Task: estimate the LDA result for (Ge, Ce) co-doped monoclinic ZrO2 (P21/c) with 3.12% Ge and 3.12% Ce on the cation sites (fully relaxed, single Zr30GeCeO64 SQS) (remark: not checked against measurements).
Answer: direction-averaged optical permittivity 5.34